Computed values

formula & symmetry & system & method & remark & result & experiment \\
\hline
In$_{2}$AgLiS$_{4}$ & I$\bar{4}$ & - & GAM & - & ΔE$_{f}$ -0.6 eV atom⁻¹ & - \\
NbYO$_{4}$ & P2/c & +2.4% uniaxial deformation along [100], cell otherwise fixed & CHGNet 0.3.0 (machine-learned potential) & without LO-TO splitting & highest phonon wavenumber at q = 0 (without LO–TO splitting) 728 1/cm & unstrained NbYO4 (M fergusonite (monoclinic), C2/c): highest zone-centre phonon 815 cm⁻¹ (powder, Raman-active modes only, Raman spectroscopy) \\
SrBaAsSbO$_{6}$ & Cm & - & PBEsol & doubtful & hole effective mass (harmonic mean over directions) 0.802 m_0 & - \\
In2CF2 & P-3m1 & - & HISS+SOC & - & theoretical energy band gap 1.0 eV & - \\
Mg$_{2}$TeF$_{2}$ & I4/mmm & - & PET-MAD-S 1.6 (machine-learned potential) & - & frequency of the lowest Γ-point optical mode (negative values denote imaginary frequencies) 57.76 1/cm & - \\
HgO & P3$_{2}$21 & - & PET-MAD-S 1.6+D3(BJ) (machine-learned potential) & - & orientation-averaged phonon thermal conductivity at 300 K 2.317 W/(m K); lattice thermal conductivity perpendicular to the c axis at 300 K 2.096 W/(m K); phonon thermal conductivity along the c-axis at 300 K 2.760 W/(m K); average lattice thermal conductivity of the isotopically pure crystal at 300 K 2.329 W/(m K) & - \\
Nb6Al2InC3 & Cm & - & BEEF-vdW & - & mean atomic volume 15 Å^3/atom & - \\
Cs4AuHCl2 & P2/m & - & mTASK & - & theoretical min. direct gap 4.966 eV & - \\
Mo & Ibam & - & r2SCAN & - & ρ 10.01 g cm⁻³; mean nearest-neighbour distance 2.560 Å; lattice parameter a 4.653 Å; unit-cell parameter b 8.069 Å; cell length c 5.089 Å; average Mo-site bond length (first coordination sphere) 2.791 Å & Mo (cubic, Im-3m): density 10.2 g/cm³ \\
AuKH$_{2}$ & Immm & - & PBEsol & - & ρ 5.327 g cm⁻³; mean nearest-neighbour distance 2.129 Å; lattice parameter a 5.238 Å; unit-cell parameter b 5.716 Å; cell length c 9.914 Å; avg. NN distance at the Au site (4 neighbors) 1.876 Å & - \\
Bi$_{2}$AuNi & P$\bar{3}$m1 & - & PET-OMat-S (machine-learned potential) & - & bulk modulus B 77 GPa & - \\
Mg$_{2}$BaSeS$_{2}$ & Immm & +3% uniaxial deformation along [001], cell otherwise fixed & TASK & - & theoretical min. direct gap 3.336 eV & - \\
Pt$_{7}$PdZr & Fmm2 & - & LDA & doubtful: it includes the strain energy of another functional's geometry & E$_{mix}$ (ref. ZrPt$_{8}$ and ZrPd$_{8}$, both I4/mmm) -10.13 meV atom⁻¹ & - \\
Zn$_{5}$S$_{3}$SeTe & Imm2 & - & PBEsol & doubtful & mean electronic dielectric constant ε$_{∞}$ 7.055; n$_{avg}$ (long-wavelength limit, mean over directions) 2.656 & - \\
A15 IrV$_{3}$ & - & under +0.75% shear between [001] and [110] & HSE06 & doubtful: the differences between the cells may be largely numerical noise or rounding; without LO-TO splitting & highest phonon wavenumber at q = 0 (without LO–TO splitting) 332 1/cm & - \\
NbTa$_{2}$Si & Ama2 & - & HSE12s & - & mean atomic volume 17 Å^3/atom & - \\
AgScBaSe$_{3}$ & Cmcm & - & r2SCAN & without LO-TO splitting & highest phonon wavenumber at q = 0 (without LO–TO splitting) 224 1/cm & - \\
ordered Hf$_{0.75}$Zr$_{1.25}$S & Cm & - & LDA & doubtful: it includes the strain energy of another functional's geometry & ΔE$_{f}$ -1.3 eV atom⁻¹ & - \\
LiAu & P2$_{1}$3 & in the unit cell of AuZn & r2SCAN & - & bulk resistivity at room temperature 24 μΩ cm & - \\
ordered InP$_{0.8}$As$_{0.2}$ & R3m & - & PET-OMat-S (machine-learned potential) & - & bulk modulus B 56 GPa & - \\
SnBa$_{2}$O$_{4}$ & Fddd & - & r2SCAN & - & static dielectric constant κ 10 & - \\
δ-TiN & - & under +3.6% shear between [001] and [110] & LDA & - & DOS near E$_{F}$ (about ±0.2 eV) 0.414 states/eV per atom; Fermi velocity averaged over the Fermi surface 7.061 10⁵ m/s & - \\
laitakarite (Bi$_{4}$Se$_{2}$S) & - & 3 GPa & HISS & - & theoretical energy band gap 0.0 eV & - \\
BiPb$_{2}$Zn$_{2}$AsSb$_{2}$ & P1 & - & PET-MAD-S 1.6 (machine-learned potential) & - & polycrystalline transverse sound velocity 1.636 km s⁻¹; Debye temperature (elastic) 172.0 K & - \\